TaRuRhGa in I-4m2; DFT-HSE06 (remark: doubtful: it includes the strain energy of another functional's geometry); formation energy from the elements -0.80 eV per atom
molybdenum phosphide (MoP) in P3m1, Hf substituting for Mo (Hf_{Mo}), 1/18 substitution; LDA (VWN); DOS near EF (about ±0.4 eV) 0.436 states/eV per atom